[PET-MAD-S 1.6 (machine-learned potential)] Ga-III in I4/mmm, (001) surface, 11.2 Å film: surface formation energy = 0.36 J/m2; vs measured: Ga (Cmce): mean surface energy = 0.767 J/m² (283 to 293 K)
[r2SCAN] Ru2PtAg(11-20) in R3m, 8.1 Å thick film: average nearest-neighbor distance ⟨d_NN⟩ = 2.600 Å, distance between the top and bottom atomic planes of the slab = 7.205 Å, closest atom–atom distance = 2.492 Å
[rev-vdW-DF2] L12-ordered AgCu3 (remark: doubtful): average v_F = 8.598 10⁵ m/s
[optB88-vdW] Ca2Al2O5 in Fmmm, Ga substituting for Al (4-fold site), 1 in 8 (remark: doubtful: it includes the strain energy of another functional's geometry): ΔE_sub = 3.11 eV